DFT results

Crystal & Space group & Functional & Compression modulus [GPa] \\
\hline
L12 AlCu3 & Pm-3m & DFT-PBEsol & 150 \\
CsRbCaZnBr6 & F-43m & PBE+D3 & 29 \\
CdSnSi2O7 & C2 & MACE-MPA-0 (machine-learned potential) & 146 \\
ZrSn2GeO8 & Pm & rigid-ion Morse (force field) & 240 \\